Within r²SCAN+rVV10, a C atom (in C3H10NOSi; bonded to 3 H and N; one of 2 alike) of the adsorbed product of the step O-SiMe2(NMe2)* + H2O → O-SiMe(NMe2)(OH)* + CH4 (earlier: SiMe2(NMe2)2 binds at O-H and loses NMe2 as HNMe2) on α-cristobalite SiO2(101) with 4.9 single silanols per nm² (coverage 0.61 per nm²) (remark: the product may have lower forms) is found to have a minimum C–H bond length of 1.09 Å, a longest C–H bond of 1.10 Å, a bonded C–N distance of 1.47 Å and a height z (z = 0 at the top heavy atom of the adsorbate-free surface) of 1.7 Å. Within LAK on r²SCAN geometries, a Ga atom (bonded to 4 O at 1.85 to 1.91 Å) in a-InGaZnO4 model prepared by cooling at 270 K/ps (quenched, defect-free, sample ID 5) (remark: such values missed their lab check; a learned potential made the glass) is found to have a ⁷¹Ga NMR quadrupolar coupling parameter C_Q of 13.6 MHz.